Simulation summary

Q: What does r²SCAN+rVV10 give for S_Ga point defect in suspended monolayer GaS (remark: a further charge may be stable)?
A: The equilibrium charge state at midgap is -1 e.

Task: estimate the transition-state theory on optB88-vdW//r²SCAN+rVV10 result for the reaction O-H* + AlMe3 → O-AlMe2* + CH4 (AlMe3 = trimethylaluminium) at a full inhibitor layer of aniline (bound by aniline + OH* → C6H6N* + H2O; 4.5 per nm²) on amorphous Al<sub>2</sub>O<sub>3</sub> with 7.2 OH/nm² (10 Pa gas pressure, 1.11 nm² cell) (remark: not checked against measurements; one patch of a glass that a learned potential made; the slab has a lower form; with estimated vibrations).
Answer: Arrhenius activation energy referenced to the adsorbed state at 250 °C 1.11 eV, lg(k/s⁻¹) for the reaction starting from the adsorbed state, 250 °C 2.4, log10 of the rate constant of the reverse reaction in s⁻¹ at 250 °C -1.6 and lg of the reactive collision probability at the surface at 250 °C -13.9

Q: What does r2SCAN give for N replacing O in the TaN(001) / a-SiO<sub>2</sub> / TaN(001) stack with 4.0 O atoms per nm² in excess (distance to the outermost electrode plane 2.3 Å, interface 1, neighbours: 1 Si, 1 Ta, sheet density 8.0×10¹³ cm⁻²) (remark: one site in one model; only its sign was checked against measurements)?
A: The electron barrier shift (positive for an increase in effective work function) is -0.02 eV.

Q: What does HSE06 on r²SCAN+rVV10 geometries give for polar orthorhombic (Pca21) Hf<sub>0.5</sub>Zr<sub>0.5</sub>O<sub>2</sub> with Dy on 12.5% of the cation sites and compensating vacancies on 3.12% of the O sites (cell and ions relaxed to zero stress, single Hf<sub>14</sub>Zr<sub>14</sub>Dy<sub>4</sub>O<sub>62</sub> SQS cell) (remark: not checked against measurements; 4f levels left out)?
A: The calculated band gap E<sub>g</sub> (counting any defect levels) is 5.30 eV.

Task: estimate the r2SCAN result for the Shockley partial with its Burgers vector at 30° to the dislocation line in gallium antimonide (GaSb) in F-43m, cubic (Burgers vector 1/6⟨112⟩, line along ⟨110⟩, glide plane (111), core structure: glide set, with its core atoms paired along the line, dipole array with cores 21 Å apart) (remark: not checked against measurements).
Answer: mean core energy of the Ga and Sb cores for a core radius of one Burgers vector 0.093 eV/Å, total energy per unit length of dislocation line, E<sub>core</sub> + E<sub>el</sub> + E<sub>SF</sub>, Ga/Sb core average 0.316 eV/Å, pre-logarithmic factor of the dislocation elastic energy 0.112 eV/Å and average excess volume per unit length of the Ga-core and Sb-core dislocations 2.0 Å³/Å

Q: What does PBEsol give for Ni lattice sites left vacant at random in Ni<sub>5</sub>Al<sub>3</sub> in Cmmm, orthorhombic (defect-to-lattice-site ratio 6.2:100, corresponding to 10% of the nickel positions) (remark: a cell changed shape, which a film might not allow)?
A: The typical Al–Al nearest-neighbor distance is 2.78 Å, the typical distance d(Al–Ni) to the closest Ni atom is 2.38 Å and the typical Ni–Ni nearest-neighbor distance is 2.45 Å.

Q: What does r²SCAN-D4/SMD//B3LYP-D4 give for the solution-phase reaction H<sub>3</sub>PO<sub>4</sub> + Si(OH)<sub>3</sub>(CH<sub>2</sub>SiH<sub>3</sub>) → SiH<sub>3</sub>(CH<sub>3</sub>) + Si(OH)<sub>3</sub>(OP(O)(OH)<sub>2</sub>) with water as the solvent (pure water as a continuum only, non-dissociated solutes at 1 mol/L) (remark: checked against only a few measurements)?
A: The ΔG at 25 °C is -92.0 kJ/mol.

Task: estimate the CCSD(T)//ωB97X-D3(BJ) result for the gas-phase dissociative electron attachment e⁻ + In(NH3) → In⁻ + NH3 (remark: not checked against measurements; an atom's spin-orbit lowering may be too small).
Answer: 0 K thermochemical threshold energy -0.07 eV

Task: estimate the RPBE on rescaled r²SCAN geometries result for a freestanding 1.05 nm thick membrane with (110) surface orientation, made of rhodium aluminide (RhAl) in Pm-3m, cubic (5 atomic planes, ordered array of 8 F adatoms per nm² on the upper surface, at 300 K, current flow in the [1-10] direction) (remark: not checked against measurements).
Answer: ballistic Landauer conductance per unit width at μ − E<sub>F</sub> = -0.2 eV 5.66 G₀/nm, ballistic Landauer conductance per unit width at μ − E<sub>F</sub> = -0.1 eV 5.62 G₀/nm, ballistic Landauer conductance per unit width at μ − E<sub>F</sub> = +0.1 eV 4.58 G₀/nm and ballistic Landauer conductance per unit width at μ − E<sub>F</sub> = +0.2 eV 4.60 G₀/nm

Q: What does HSE06 (partly with r²SCAN force constants) + T-matrix and Boltzmann transport give for Y on Ga's site in wurtzite GaN in P63mc (neutral, 1e20 defects/cm³) (remark: the same calculation in r2SCAN missed its lab check; from a small supercell, whose images affect the defect strongly)?
A: The mode-averaged phonon scattering rate at 1 THz due solely to defect-induced mass disorder is 0.0034 ns⁻¹, the mode-averaged phonon scattering rate at 1.5 THz due solely to defect-induced mass disorder is 0.018 ns⁻¹, the mode-averaged phonon scattering rate at 2 THz due solely to defect-induced mass disorder is 0.064 ns⁻¹, the mode-averaged phonon scattering rate at 3 THz due solely to defect-induced mass disorder is 0.46 ns⁻¹, the mode-averaged phonon scattering rate at 4 THz due solely to defect-induced mass disorder is 3.3 ns⁻¹ and the mode-averaged phonon scattering rate at 6 THz due solely to defect-induced mass disorder is 7.4 ns⁻¹.

Task: estimate the transition-state theory on ωB97M-V//PBE0-D3(BJ) result for the gas-phase reaction OsCp2 + H2O → OsCp(OH) + CpH (remark: not checked against measurements; the saddle lies below the separated products; the barrier from the reactants' complex may be much higher).
Answer: common logarithm of the pseudo-unimolecular rate constant in s⁻¹ at 200 °C with the co-reactant at 100 Pa -21.9, common logarithm of the pseudo-unimolecular rate constant in s⁻¹ at 300 °C with the co-reactant at 100 Pa -17.4 and common logarithm of the pseudo-unimolecular rate constant in s⁻¹ at 400 °C with the co-reactant at 100 Pa -14.3

Q: What does r²SCAN with semicore states give for an In atom (bonded to 5 O at 2.08 to 2.16 Å) in amorphous In-Ga-Zn oxide (In:Ga:Zn = 3:1:2) (defect-free, quenched sample 1) (remark: such values missed their lab check, which had only other elements; a learned potential made the glass)?
A: The C_Q(¹¹⁵In) is -253 MHz.